Simulation summary

Task: estimate the PBE result for vacancy-ordered double perovskite Rb2TeCl6 (Fm-3m) (-3.6% biaxial strain in the (001) plane).
Answer: effective mass of electrons 0.63 m_e

Q: What does rev-vdW-DF2 give for Ge2As2Te5 (P-3m1) (-0.8% biaxial strain in the (0001) plane) (remark: doubtful: the gap is so narrow that the bands may be inverted)?
A: The effective mass of electrons is 0.06 m_e.

Task: estimate the PBE result for Al2In2YN5 (Cm) (-2% uniaxial strain along [010]).
Answer: effective mass of electrons 0.22 m_e

Q: What does LAK give for In2Ba3O3S3 (Imm2)?
A: The effective mass of electrons is 0.43 m_e.